Relaxed structures from a DFT study of Cr on Ge's site at the 30° Shockley partial in Ge (Fd-3m)

They can include metastable forms and reference structures, such as a clean host or a free molecule. Learned potentials proposed many of the starting structures, and made any amorphous part.

The defect in the dipole's cell (CrGe575, charge -2, net moment 4 μB), relaxed in r2SCAN:
576
Lattice="21.4749 -19.7064 0.976 20.3655 19.7064 -0.8394 0 0 16.0607" pbc="T T T"
Ge 12.512 9.433 -0.351
Ge 28.771 10.251 -0.274
Ge 17.223 6.148 -0.166
Ge 26.495 6.958 -0.188
Ge 26.471 9.409 -0.195
Ge 14.85 10.254 -0.22
Ge 14.864 12.725 -0.2
Ge 21.944 2.859 -0.056
Ge 17.28 3.689 -0.095
Ge 24.248 3.683 -0.083
Ge 24.189 6.137 -0.137
Ge 19.545 6.961 -0.135
Ge 19.523 9.42 -0.148
Ge 21.844 10.235 -0.142
Ge 21.85 12.694 -0.11
Ge 17.209 13.531 -0.119
Ge 24.166 13.513 -0.138
Ge 24.205 15.97 -0.068
Ge 17.27 15.996 -0.028
Ge 19.614 16.809 -0.014
Ge 15.199 0.406 0.073
Ge 22.046 0.403 0.057
Ge 26.887 -2.871 0.243
Ge 12.935 -0.43 0.159
Ge 12.969 -2.9 0.291
Ge 10.746 -6.303 0.465
Ge 31.613 -6.068 0.479
Ge 10.74 -3.896 0.464
Ge 8.409 -7.025 0.589
Ge 6.141 -2.896 0.707
Cr 33.911 -2.786 0.89
Ge 6.202 -0.411 0.882
Ge 3.946 0.427 0.983
Ge 41.287 -0.425 1.126
Ge 39.001 0.415 1.19
Ge 4.23 2.886 1.202
Ge 6.599 3.689 1.277
Ge 6.649 6.157 1.362
Ge 34.351 -0.442 1.541
Ge 34.567 3.766 1.518
Ge 34.585 6.203 1.552
Ge 8.998 6.951 1.571
Ge 11.348 10.31 1.617
Ge 32.264 2.992 1.736
Ge 13.71 6.141 1.74
Ge 29.96 7.007 1.679
Ge 29.943 9.446 1.701
Ge 9.6 -0.652 1.799
Ge 11.434 2.812 1.752
Ge 13.753 3.675 1.831
Ge 27.669 6.149 1.807
Ge 16.038 6.966 1.824
Ge 16.024 9.431 1.8
Ge 25.313 10.226 1.823
Ge 25.313 12.676 1.849
Ge 18.459 2.863 1.936
Ge 25.423 2.861 1.922
Ge 20.772 3.68 1.94
Ge 27.717 3.694 1.859
Ge 20.713 6.137 1.881
Ge 23.026 6.954 1.872
Ge 23.001 9.409 1.861
Ge 18.355 10.244 1.856
Ge 18.37 12.707 1.887
Ge 20.698 13.521 1.908
Ge 30.135 -0.405 2.008
Ge 25.559 0.404 2.008
Ge 20.751 15.981 1.987
Ge 23.075 16.807 1.965
Ge 16.286 -0.419 2.133
Ge 23.257 -0.419 2.052
Ge 11.749 0.386 2.139
Ge 18.587 0.408 2.088
Ge 18.761 -16.817 2.204
Ge 21.082 -15.987 2.178
Ge 21.067 -3.691 2.201
Ge 16.419 -2.876 2.224
Ge 23.379 -2.874 2.201
Ge 21.137 -13.528 2.252
Ge 16.525 -12.687 2.316
Ge 23.462 -12.709 2.263
Ge 16.525 -10.238 2.338
Ge 23.48 -10.247 2.291
Ge 18.835 -9.419 2.293
Ge 25.808 -9.432 2.333
Ge 18.812 -6.965 2.278
Ge 25.8 -6.967 2.308
Ge 21.125 -6.147 2.262
Ge 14.127 -3.712 2.295
Ge 28.109 -3.677 2.287
Ge 30.457 -2.846 2.283
Ge 14.171 -6.166 2.351
Ge 28.128 -6.144 2.379
Ge 9.582 -3.009 2.438
Ge 32.281 0.64 2.397
Ge 30.497 -10.266 2.493
Ge 11.895 -9.462 2.463
Ge 11.88 -7.023 2.485
Ge 32.849 -6.898 2.52
Ge 7.254 -6.219 2.617
Ge 35.191 -6.051 2.748
Ge 7.277 -3.779 2.66
Ge 35.306 -3.54 2.79
Ge 7.576 0.376 2.805
Ge 37.661 -2.877 3.007
Ge 2.831 -0.427 2.985
Ge 0.547 0.416 3.05
Ge 37.909 -0.417 3.213
Ge 7.8 2.827 3.264
Ge 35.674 0.49 3.358
Ge 35.716 2.946 3.495
Ge 10.176 6.086 3.614
Ge 33.43 7.012 3.579
Ge 10.17 3.589 3.686
Ge 31.103 3.884 3.705
Ge 31.093 6.29 3.701
Ge 12.509 6.954 3.715
Ge 12.513 9.443 3.656
Ge 28.788 10.234 3.74
Ge 17.216 6.142 3.849
Ge 26.507 6.964 3.823
Ge 26.478 9.415 3.819
Ge 14.847 10.269 3.788
Ge 14.859 12.75 3.79
Ge 14.949 2.857 3.883
Ge 28.877 2.879 3.863
Ge 17.271 3.681 3.921
Ge 24.257 3.68 3.928
Ge 24.201 6.136 3.875
Ge 19.539 6.958 3.88
Ge 19.522 9.418 3.864
Ge 21.844 10.236 3.871
Ge 21.858 12.696 3.902
Ge 17.211 13.529 3.9
Ge 24.178 13.514 3.875
Ge 24.226 15.974 3.942
Ge 28.924 0.405 3.98
Ge 21.953 2.861 3.956
Ge 17.31 15.989 4.018
Ge 19.635 16.811 4.03
Ge 19.796 -0.415 4.083
Ge 26.653 -0.418 4.066
Ge 15.072 0.404 4.121
Ge 22.096 0.406 4.057
Ge 22.217 -16.818 4.177
Ge 17.653 -15.956 4.243
Ge 24.556 -15.988 4.195
Ge 17.592 -3.696 4.23
Ge 24.568 -3.695 4.227
Ge 19.894 -2.87 4.197
Ge 12.765 -0.455 4.237
Ge 17.681 -13.507 4.304
Ge 24.62 -13.526 4.273
Ge 19.993 -12.692 4.271
Ge 26.96 -12.712 4.335
Ge 19.998 -10.236 4.297
Ge 22.316 -9.422 4.296
Ge 15.344 -6.973 4.346
Ge 22.295 -6.964 4.279
Ge 24.616 -6.153 4.3
Ge 17.649 -6.15 4.287
Ge 12.97 -2.903 4.312
Ge 26.885 -2.866 4.254
Ge 13.067 -10.265 4.44
Ge 26.99 -10.241 4.354
Ge 15.366 -9.423 4.356
Ge 29.345 -6.936 4.413
Ge 31.725 -3.575 4.409
Ge 29.328 -9.421 4.472
Ge 10.698 -6.174 4.49
Ge 31.685 -6.071 4.503
Ge 10.682 -3.71 4.496
Ge 8.406 -7.024 4.606
Ge 6.185 -2.926 4.713
Ge 34.133 -2.843 4.849
Ge 6.4 -0.46 4.828
Ge 4.098 0.407 4.948
Ge 32.317 0.648 4.954
Ge 41.243 -0.423 5.193
Ge 4.253 2.877 5.205
Ge 34.459 -0.409 5.292
Ge 38.963 0.425 5.271
Ge 6.613 3.68 5.271
Ge 6.658 6.151 5.366
Ge 34.584 3.801 5.514
Ge 32.293 2.999 5.619
Ge 34.589 6.23 5.57
Ge 9.003 6.946 5.58
Ge 11.347 10.284 5.639
Ge 29.954 7.015 5.747
Ge 29.942 9.452 5.746
Ge 11.403 2.794 5.782
Ge 13.698 6.131 5.756
Ge 27.662 6.152 5.828
Ge 16.03 6.959 5.837
Ge 16.022 9.428 5.805
Ge 25.312 10.223 5.838
Ge 30.267 -0.365 5.923
Ge 18.464 2.863 5.945
Ge 25.416 2.864 5.945
Ge 13.735 3.657 5.851
Ge 27.709 3.698 5.865
Ge 20.715 6.138 5.892
Ge 23.028 6.953 5.881
Ge 23.001 9.408 5.874
Ge 18.356 10.235 5.87
Ge 18.377 12.696 5.899
Ge 25.307 12.672 5.871
Ge 20.706 13.516 5.921
Ge 20.775 3.681 5.951
Ge 20.781 15.975 6.008
Ge 23.1 16.807 5.98
Ge 16.323 -0.421 6.096
Ge 23.229 -0.419 6.099
Ge 18.614 0.409 6.067
Ge 25.522 0.408 6.069
Ge 18.761 -16.809 6.235
Ge 21.083 -15.981 6.204
Ge 21.065 -3.69 6.217
Ge 16.422 -2.877 6.228
Ge 23.377 -2.874 6.214
Ge 21.137 -13.522 6.271
Ge 16.533 -12.678 6.327
Ge 23.462 -12.7 6.282
Ge 23.484 -10.239 6.306
Ge 18.838 -9.416 6.311
Ge 18.81 -6.962 6.298
Ge 25.811 -6.957 6.322
Ge 21.122 -6.146 6.28
Ge 14.132 -3.715 6.315
Ge 28.115 -3.658 6.296
Ge 30.455 -2.804 6.345
Ge 11.575 0.36 6.264
Ge 16.527 -10.231 6.354
Ge 25.815 -9.423 6.35
Ge 11.885 -7.028 6.448
Ge 14.176 -6.169 6.359
Ge 28.144 -6.129 6.391
Ge 30.496 -10.273 6.508
Ge 11.895 -9.465 6.452
Ge 32.839 -6.934 6.563
Ge 7.247 -6.225 6.638
Ge 9.548 -2.999 6.588
Ge 7.254 -3.788 6.71
Ge 35.187 -6.144 6.789
Ge 35.229 -3.673 6.901
Ge 2.906 -0.425 6.947
Ge 7.389 0.412 6.931
Ge 37.594 -2.882 6.993
Ge 0.622 0.418 7.027
Ge 9.528 -0.646 7.263
Ge 37.748 -0.411 7.256
Ge 7.762 2.847 7.298
Ge 35.443 0.451 7.391
Ge 35.657 2.917 7.498
Ge 10.166 6.087 7.633
Ge 33.429 7.019 7.6
Ge 10.151 3.593 7.708
Ge 31.158 3.703 7.706
Ge 31.138 6.164 7.71
Ge 12.504 6.944 7.734
Ge 12.513 9.428 7.677
Ge 26.495 6.959 7.841
Ge 26.471 9.409 7.835
Ge 14.853 10.241 7.805
Ge 28.77 10.251 7.758
Ge 14.877 12.711 7.823
Ge 29.073 0.443 7.945
Ge 14.965 2.855 7.893
Ge 28.87 2.89 7.872
Ge 17.28 3.686 7.932
Ge 24.246 3.683 7.944
Ge 17.224 6.144 7.858
Ge 24.188 6.137 7.893
Ge 19.546 6.959 7.894
Ge 19.525 9.417 7.881
Ge 21.845 10.233 7.888
Ge 21.852 12.691 7.921
Ge 17.218 13.52 7.908
Ge 24.169 13.511 7.894
Ge 21.943 2.86 7.973
Ge 17.28 15.982 8.006
Ge 24.213 15.969 7.969
Ge 19.623 16.807 8.024
Ge 19.744 -0.416 8.11
Ge 26.765 -0.412 8.051
Ge 15.199 0.406 8.101
Ge 22.044 0.404 8.084
Ge 22.237 -16.817 8.188
Ge 24.573 -15.989 8.201
Ge 17.581 -3.693 8.245
Ge 24.568 -3.688 8.238
Ge 19.881 -2.871 8.21
Ge 12.935 -0.431 8.189
Ge 17.615 -15.981 8.263
Ge 17.661 -13.523 8.323
Ge 24.628 -13.528 8.282
Ge 19.98 -12.703 8.288
Ge 26.967 -12.721 8.345
Ge 19.994 -10.245 8.313
Ge 22.314 -9.425 8.311
Ge 22.298 -6.965 8.292
Ge 17.636 -6.148 8.304
Ge 24.621 -6.149 8.312
Ge 12.969 -2.901 8.321
Ge 26.893 -2.866 8.266
Ge 26.99 -10.249 8.368
Ge 15.359 -9.428 8.373
Ge 15.332 -6.978 8.364
Ge 29.331 -6.943 8.434
Ge 13.048 -10.242 8.46
Ge 29.326 -9.428 8.489
Ge 10.746 -6.304 8.496
Ge 31.667 -6.085 8.534
Ge 10.741 -3.897 8.494
Ge 31.67 -3.588 8.455
Ge 8.409 -7.024 8.62
Ge 6.147 -2.897 8.742
Ge 34.042 -2.834 8.907
Ge 6.205 -0.412 8.915
Ge 3.95 0.426 9.018
Ge 41.293 -0.426 9.156
Ge 39.007 0.413 9.224
Ge 4.232 2.885 9.234
Ge 6.599 3.686 9.307
Ge 34.273 -0.393 9.41
Ge 6.648 6.153 9.393
Ge 34.564 3.762 9.55
Ge 34.582 6.202 9.585
Ge 8.996 6.941 9.601
Ge 29.957 7.009 9.713
Ge 29.942 9.447 9.735
Ge 11.346 10.272 9.656
Ge 9.601 -0.654 9.83
Ge 11.435 2.809 9.781
Ge 32.259 2.99 9.762
Ge 13.711 6.136 9.768
Ge 27.665 6.152 9.838
Ge 16.041 6.954 9.849
Ge 16.03 9.415 9.824
Ge 13.754 3.67 9.861
Ge 27.711 3.699 9.888
Ge 20.712 6.137 9.912
Ge 23.026 6.953 9.902
Ge 23.002 9.408 9.892
Ge 18.356 10.238 9.885
Ge 25.314 10.224 9.854
Ge 18.371 12.701 9.921
Ge 25.314 12.674 9.881
Ge 20.699 13.517 9.938
Ge 30.092 -0.396 10.04
Ge 25.547 0.408 10.036
Ge 18.459 2.863 9.965
Ge 25.417 2.864 9.952
Ge 20.772 3.68 9.971
Ge 20.749 15.977 10.025
Ge 23.074 16.805 9.999
Ge 23.247 -0.418 10.08
Ge 18.587 0.409 10.118
Ge 18.762 -16.82 10.239
Ge 21.084 -15.989 10.211
Ge 21.056 -3.692 10.224
Ge 23.363 -2.874 10.217
Ge 16.287 -0.418 10.163
Ge 11.751 0.383 10.17
Ge 21.136 -13.53 10.283
Ge 16.523 -12.691 10.348
Ge 23.462 -12.711 10.293
Ge 23.479 -10.249 10.321
Ge 18.833 -9.422 10.323
Ge 18.809 -6.967 10.307
Ge 25.796 -6.969 10.338
Ge 21.12 -6.148 10.29
Ge 14.127 -3.712 10.326
Ge 28.078 -3.681 10.319
Ge 16.419 -2.875 10.254
Ge 16.522 -10.241 10.369
Ge 25.808 -9.434 10.364
Ge 14.171 -6.166 10.382
Ge 28.124 -6.147 10.414
Ge 30.401 -2.826 10.391
Ge 32.244 0.631 10.405
Ge 30.492 -10.279 10.527
Ge 11.894 -9.46 10.499
Ge 11.88 -7.021 10.518
Ge 9.585 -3.01 10.47
Ge 32.839 -6.948 10.583
Ge 7.255 -6.219 10.648
Ge 7.282 -3.78 10.694
Ge 35.19 -6.165 10.798
Ge 7.578 0.374 10.837
Ge 35.225 -3.698 10.9
Ge 37.6 -2.905 11
Ge 2.83 -0.429 11.017
Ge 0.543 0.411 11.084
Ge 37.89 -0.446 11.226
Ge 7.8 2.823 11.295
Ge 35.629 0.38 11.352
Ge 35.693 2.869 11.504
Ge 10.174 6.077 11.645
Ge 33.428 7.003 11.614
Ge 10.17 3.582 11.716
Ge 31.1 3.872 11.736
Ge 31.091 6.281 11.732
Ge 12.509 6.937 11.748
Ge 12.511 9.42 11.696
Ge 14.852 10.227 11.816
Ge 28.787 10.235 11.772
Ge 14.871 12.691 11.838
Ge 14.95 2.856 11.914
Ge 28.866 2.885 11.893
Ge 17.216 6.141 11.88
Ge 24.199 6.137 11.907
Ge 19.539 6.958 11.911
Ge 26.506 6.965 11.856
Ge 19.522 9.418 11.897
Ge 26.477 9.416 11.851
Ge 21.843 10.235 11.902
Ge 21.857 12.694 11.934
Ge 17.205 13.518 11.932
Ge 24.177 13.513 11.905
Ge 28.899 0.415 12.019
Ge 21.952 2.861 11.988
Ge 17.272 3.681 11.953
Ge 24.255 3.681 11.961
Ge 17.245 15.979 12.048
Ge 24.227 15.972 11.973
Ge 19.591 16.802 12.048
Ge 19.794 -0.414 12.114
Ge 26.632 -0.417 12.094
Ge 22.093 0.406 12.09
Ge 22.215 -16.823 12.21
Ge 24.554 -15.992 12.227
Ge 24.528 -3.701 12.244
Ge 19.894 -2.87 12.227
Ge 15.073 0.403 12.152
Ge 17.629 -15.991 12.273
Ge 17.666 -13.533 12.335
Ge 24.616 -13.531 12.304
Ge 19.981 -12.708 12.3
Ge 19.988 -10.249 12.327
Ge 22.307 -9.432 12.325
Ge 22.285 -6.973 12.306
Ge 17.648 -6.151 12.317
Ge 24.603 -6.16 12.327
Ge 17.592 -3.696 12.26
Ge 12.972 -2.903 12.345
Ge 26.831 -2.871 12.267
Ge 12.767 -0.456 12.268
Ge 26.956 -12.719 12.366
Ge 26.982 -10.249 12.386
Ge 15.364 -9.425 12.387
Ge 15.343 -6.975 12.376
Ge 29.33 -6.951 12.448
Ge 13.066 -10.271 12.473
Ge 29.321 -9.434 12.505
Ge 10.698 -6.172 12.522
Ge 10.685 -3.71 12.528
Ge 31.673 -3.6 12.463
Ge 8.406 -7.024 12.638
Ge 31.668 -6.096 12.55
Ge 6.185 -2.926 12.744
Ge 34.073 -2.895 12.927
Ge 6.399 -0.46 12.859
Ge 4.096 0.405 12.979
Ge 32.311 0.605 12.974
Ge 41.221 -0.432 13.217
Ge 4.251 2.874 13.237
Ge 34.448 -0.46 13.339
Ge 38.931 0.398 13.304
Ge 6.611 3.675 13.301
Ge 6.654 6.145 13.397
Ge 34.583 3.754 13.537
Ge 32.287 2.965 13.644
Ge 34.589 6.196 13.596
Ge 8.998 6.936 13.61
Ge 11.337 10.269 13.67
Ge 11.404 2.793 13.813
Ge 13.699 6.128 13.792
Ge 29.954 7.012 13.778
Ge 16.022 9.423 13.847
Ge 29.942 9.449 13.775
Ge 30.242 -0.392 13.94
Ge 13.736 3.655 13.884
Ge 27.709 3.699 13.901
Ge 20.714 6.138 13.924
Ge 27.662 6.153 13.86
Ge 16.032 6.956 13.872
Ge 23.028 6.954 13.913
Ge 22.999 9.408 13.905
Ge 18.355 10.237 13.901
Ge 25.311 10.222 13.869
Ge 18.372 12.7 13.936
Ge 25.307 12.672 13.901
Ge 20.701 13.517 13.95
Ge 18.464 2.864 13.978
Ge 25.416 2.863 13.978
Ge 20.775 3.682 13.984
Ge 20.76 15.977 14.026
Ge 23.086 16.807 14.001
Ge 16.324 -0.421 14.129
Ge 23.228 -0.42 14.132
Ge 18.614 0.409 14.1
Ge 25.52 0.407 14.108
Ge 21.068 -15.993 14.234
Ge 21.061 -3.693 14.249
Ge 23.371 -2.875 14.248
Ge 18.745 -16.832 14.266
Ge 21.127 -13.534 14.301
Ge 23.452 -12.71 14.312
Ge 23.473 -10.249 14.336
Ge 18.833 -9.423 14.341
Ge 18.808 -6.968 14.328
Ge 25.792 -6.972 14.349
Ge 21.12 -6.15 14.31
Ge 14.135 -3.715 14.347
Ge 28.027 -3.679 14.295
Ge 16.425 -2.877 14.261
Ge 30.33 -2.842 14.343
Ge 11.575 0.359 14.294
Ge 16.526 -12.691 14.357
Ge 16.523 -10.241 14.383
Ge 25.802 -9.436 14.38
Ge 14.177 -6.169 14.39
Ge 28.117 -6.147 14.42
Ge 30.488 -10.287 14.542
Ge 11.895 -9.465 14.482
Ge 11.885 -7.028 14.479
Ge 32.827 -6.958 14.606
Ge 9.548 -2.998 14.619
Ge 7.246 -6.225 14.669
Ge 7.254 -3.788 14.74
Ge 35.181 -6.181 14.8
Ge 35.121 -3.742 15.003
Ge 37.51 -2.915 15.033
Ge 2.896 -0.425 14.973
Ge 7.389 0.413 14.961
Ge 0.608 0.412 15.052
Ge 9.528 -0.646 15.293
Ge 37.725 -0.442 15.293
Ge 7.763 2.848 15.329
Ge 35.418 0.395 15.479
Ge 35.648 2.878 15.533
Ge 33.434 7.009 15.624
Ge 10.152 3.594 15.738
Ge 31.163 3.693 15.736
Ge 10.166 6.088 15.665
Ge 31.142 6.156 15.736
Ge 12.503 6.949 15.766
Ge 14.965 2.856 15.926
Ge 28.875 2.883 15.903
Ge 29.091 0.436 15.983
Ge 19.747 -0.417 16.143
Ge 26.778 -0.416 16.082
Ge 22.229 -16.823 16.216
Ge 24.565 -15.996 16.23
Ge 19.887 -2.872 16.246
Ge 17.6 -15.993 16.291
Ge 24.62 -13.536 16.311
Ge 19.974 -12.709 16.318
Ge 19.99 -10.249 16.343
Ge 22.31 -9.428 16.342
Ge 22.296 -6.968 16.323
Ge 24.618 -6.151 16.344
Ge 17.638 -6.149 16.335
Ge 17.585 -3.693 16.278
Ge 24.564 -3.69 16.274
Ge 31.643 -3.588 16.313
Ge 17.655 -13.533 16.352
Ge 26.958 -12.732 16.375
Ge 26.976 -10.264 16.398
Ge 15.36 -9.43 16.402
Ge 15.333 -6.979 16.394
Ge 13.05 -10.25 16.486
Ge 29.307 -9.446 16.517
Ge 29.31 -6.972 16.458
